First-principles data

compound  functional  remark  bond dissociation enthalpy at 298 K [kJ/mol]  Gibbs energy of reaction at 298 K and 1 bar [kJ/mol]  Gibbs energy of reaction at 500 K and 1 bar [kJ/mol]  Gibbs energy of reaction at 700 K and 1 bar [kJ/mol]
gas-phase reaction Si(NMe2)3(SH) → Si(NMe2)3 + SH  ωB97M-V//PBE0-D3(BJ)  not checked against measurements  408.2  358  323  290